First-principles data

| compound | system | method | remark | root-mean-square deviation of the formation energy from its site average, charge -1 [eV] |
|---|---|---|---|---|
| interstitial Cl in amorphous In-Ga-O with an In/Ga atomic ratio of 1/1 | Fermi level at the conduction band minimum, against ½Cl2 | HISS | a learned potential made the glass; not checked against measurements | 0.34 |